{"formula": "Fe4GaZn", "sg": "P-1", "xc": "optB88-vdW", "electronic DOS in a window of about ±0.4 eV centered on the Fermi energy [states/eV per atom]": 0.528, "spin polarization P close to the Fermi level [%]": 0.77, "maximum spin magnetic moment on a single atom [μ_B]": 2.250}